DFT results

compound; space group; system; functional; result; experimental value
Pb2CdAs2; Cmc21; -; DFT-PBE; "a-axis length 4.442 Å; cell parameter along the b axis 16.52 Å; lattice parameter c 7.789 Å; density 7.863 g/cm³; nearest-neighbor distance averaged over all atoms 2.853 Å; min. internuclear distance 2.752 Å"; -
rutile vanadium(IV) oxide; P42/mnm; Cr substituting for vanadium, x_Cr = 25%; DFT-PBE; "a-axis length 4.566 Å; lattice parameter c 2.856 Å; ⟨dNN⟩ (dopant site, 6-fold coordination) 1.948 Å; change in average atomic volume -0.259 %"; -
ordered LiTa0.5Nb0.5O3; R3; Mn substituting for Li (site 1 of 2), 1 of 8 replaced; DFT (r2SCAN); "a-axis length 5.173 Å; lattice parameter c 13.87 Å; ⟨dNN⟩ (dopant site, 6-fold coordination) 2.187 Å; change in average atomic volume 1.734 %"; -
ilmenite-type zinc tin trioxide; -; -; DFT-PBE; "a-axis length 5.375 Å; lattice parameter c 14.29 Å; density 6.469 g/cm³; nearest-neighbor distance averaged over all atoms 2.055 Å; min. internuclear distance 2.052 Å"; a = 5.284, c = 14.091 Å (ilmenite, powder X-ray diffraction)